Calculated properties

DFT (r2SCAN) gives SrMg2N2 (space group P-3m1) a modulus of elasticity in shear of 78 GPa and a Young's modulus (Y) of 186 GPa.